Calculated properties

* tetragonal NbK2Br4I2 in No. 139: PBEsol calculated band gap 0.00 eV
* Ni3Sb4 in C2/m, at 7.5 GPa: MVS calculated band gap 0.00 eV
* orthorhombic Zn3Hg2MgTe6 in No. 25, at 2 GPa: HSE06 calculated band gap 1.47 eV
* triclinic BiCdAsO5 in No. 2: mBJ (remark: doubtful: the k-points may have missed a band edge, or a crossing of bands) calculated band gap 4.53 eV